First-principles data

- Sr2IrGa (space group Amm2): DFT (r2SCAN) shear modulus of elasticity 21 GPa, Young's modulus of elasticity 54 GPa
- rhombohedral K₄YBi₃S₈ (space group R3̄m): r2SCAN+rVV10 shear modulus of elasticity 30 GPa, Young's modulus of elasticity 75 GPa
- orthorhombic YOF (space group Pnma): DFT (r2SCAN) shear modulus of elasticity 48 GPa, Young's modulus of elasticity 130 GPa
- orthorhombic Pb₃Ti₂O₇ (space group Cmc2₁): r2SCAN+rVV10 shear modulus of elasticity 15 GPa, Young's modulus of elasticity 43 GPa